Compound & Space group & Theory & Result \\
\hline
Y2Ir2Cu & C2/c & DFT-r2SCAN & closest Ir–Cu contact distance 2.56 Å; closest Y–Ir contact distance 2.86 Å \\
rubidium thorium rhenium nitride (Rb2ThRe2N6) & C2/m, #12 & DFT-r2SCAN & closest Re–N contact distance 1.77 Å; closest Th–N contact distance 2.42 Å; closest Rb–N contact distance 3.15 Å \\